Simulation summary

BEEF-vdW on rev-vdW-DF2 geometries gives an ordered monolayer of the thiol C11H25NS (R-SH → RS* + H*, R = 11-aminoundecyl, H* on a surface anion) on uncovered (101̄0) surface of hexagonal wurtzite-type ZnO (4.47 molecules per nm², 3 per cell) (remark: not checked against measurements) an energy of reaction per attached molecule starting from the unfunctionalised substrate and the gas (negative if downhill) of -2.26 eV.
LC-ωPBE-D3(BJ)/SMD//B3LYP-D4 gives the scission of the B–O bond in the borosilicate glass model cluster B(OH)₂-OSi(OH)₃ by aqueous OH⁻ (6 further explicit waters, etchant at 1 mol/L, associative path) (remark: this method missed its lab check; the change with temperature is unreliable) a log10 of the pseudo-first-order Eyring rate constant per bond in s⁻¹ at 80 °C and 1 mol/L etchant of 6.0.
HSE06 on r²SCAN geometries gives an O atom (bonded to 1 In and 2 Ga; 2.16 Å from the defect) at interstitial H (charge +1; as a hydroxyl; nearest metals Ga at 2.3 Å, In at 2.6 Å, Ga at 2.7 Å, In at 2.9 Å and In at 2.9 Å) in amorphous In-Ga oxide (In:Ga = 1:5) (remark: such values missed their lab check; a learned potential made the glass) an oxygen-17 quadrupolar coupling C_Q of 4.42 MHz.
optB88-vdW//rev-vdW-DF2 predicts that the reaction CoCl2* → CoCl* + Cl* on Al/Co-terminated CoAl(110) precovered with 14.3 Al per nm² (0.91 nm² cell) (remark: the same calculation in rev-vdW-DF2 missed its lab check on clean surfaces' barriers; the surface itself rearranges; an adsorbed state may be short-lived) has an ETS − E(separately adsorbed products) of 0.36 eV.
LAK on r²SCAN geometries gives an O atom (bonded to 4 In; 3.09 Å from the defect) at an O vacancy holding one H (charge +1; as H on metal; the missing O was bonded to 3 In; nearest metals In at 2.1 Å, In at 2.3 Å, In at 2.5 Å, Zn at 3.4 Å and In at 3.5 Å) in a-InGaZnO (In:Ga:Zn = 5:1:6) (remark: such values missed their lab check; a learned potential made the glass) an oxygen-17 quadrupolar coupling C_Q of 2.78 MHz.
binary-encounter-Bethe (BEB) theory on G0W0 levels//ωB97X-D3(BJ) predicts that gaseous PtH2 (name: platinum dihydride) (remark: not checked against measurements) has an electron collisional ionisation rate coefficient in a Maxwellian plasma with kT_e = 2 eV of 4.5e-16 m³/s, an electron collisional ionisation rate coefficient in a Maxwellian plasma with kT_e = 3 eV of 3.1e-15 m³/s, an electron collisional ionisation rate coefficient in a Maxwellian plasma with kT_e = 5 eV of 1.7e-14 m³/s and an electron collisional ionisation rate coefficient in a Maxwellian plasma with kT_e = 10 eV of 7.2e-14 m³/s.
harmonic transition-state theory on RPBE//rev-vdW-DF2 gives RhCl(CO)₂* dissociation to Rh(CO)₂* + Cl* on B/Rh(211) with 10.3 B atoms/nm² (1.07 nm² cell) (remark: it may split as it lands; may be too fast, as any rise to the separated fragments isn't counted) a log10 of the forward rate constant in s⁻¹ at 200 °C of 9.2, a log10 of the forward rate constant in s⁻¹ at 300 °C of 9.8 and a log10 of the forward rate constant in s⁻¹ at 400 °C of 10.2.
DD-RSH-CAM predicts that the Fe_In defect in ordered In₀.₅Al₀.₅P (space group P4̄m2) (remark: this method missed its lab check) has a highest stable defect charge state of 0.00 e and a lowest charge state that is stable of -1 e.